Calculated properties

methylated a-SiO2 representing SiOCH, with surface densities of 2.8 nm⁻² for Si-CH3 and 1.4 nm⁻² for OH, tricarbonyl(1,3-cyclohexadiene)ruthenium adsorbed on a full inhibitor layer of acetic acid (bound by AcOH + OH* → C2H3O2* + H2O; 0.7 per nm²), in-plane cell area 1.45 nm², pressure of the gas 10 Pa; transition-state theory on HSE06-D3(BJ)//r2SCAN+rVV10 (remark: not checked against measurements; one patch of a glass that a learned potential made; the slab may have a lower form; with estimated vibrations); log10 θ_eq of the intact molecule at 250 °C, neglecting reactions -8.6